Simulation summary

According to r2SCAN+rVV10, a neutral Si atom on Ga's site in clean GaAs(110) surface under +3.0% in-plane strain (1.44 nm² supercell) (remark: includes a rearrangement of the surface) has a Bader partial charge on silicon in the 3rd atomic layer of 0.99 e.